Task: estimate the DFT-r2SCAN result for silicon dangling bond with two Si neighbors and one O neighbor, near the interface between Si(001) and Al2O3 (0.6 Å into the Si from interface 1, the upper (001) face of Si against Al2O3, total charge 0, reaction: Si• + HCl → Si-Cl + H) (remark: one path at one site in one model; the released atom ends up bonded, not free; the products have a lower arrangement; not checked against measurements).
Answer: final-state energy on the reaction path, measured from the unreacted neutral dangling bond and isolated HCl 0.18 eV

Task: estimate the HISS result for a N3≡Ga• dangling bond near the SiO2/GaN polar-face interfaces (0.7 Å into the GaN from interface 1, the Ga face, (0001), of GaN against SiO2, total charge 0, reaction: among the atoms of Ga• + HCl, a step that breaks O-H and forms Ga-Cl) (remark: one path at one site in one model; an end point may not be fully relaxed; the end is hardly a minimum; the products have a lower arrangement; not checked against measurements).
Answer: final-state energy on the reaction path, measured from the unreacted neutral dangling bond and isolated HCl 0.76 eV

Q: What does DFT-HSE06 give for a Ga dangling bond (backed by two As and one O) near the interface of Al2O3 on Ga-terminated GaAs(001) (0.5 Å into the GaAs from interface 2, the lower cation-terminated (001) face of GaAs against Al2O3, total charge 0, reaction: among the atoms of Ga• + HCl, a step that breaks Ga-As, O-Al, O-Al and O-H and forms Ga-H, Al-O and O-Al) (remark: one path at one site in one model; an end point may not be fully relaxed; may include a change elsewhere in the stack; the path dips below its end; not checked against measurements)?
A: The final-state energy on the reaction path, measured from the unreacted neutral dangling bond and isolated HCl is 0.13 eV.

Task: estimate the DFT-r2SCAN result for a Si dangling bond (backed by two C and one N) near the interface of nitrided SiO2 on 4H-SiC(11-20) (0.6 Å into the 4H-SiC from interface 1, total charge 0, reaction: Si• + HCl → Si-Cl + H) (remark: one path at one site in one model; the products have a lower arrangement; not checked against measurements).
Answer: final-state energy on the reaction path, measured from the unreacted neutral dangling bond and isolated HCl 0.33 eV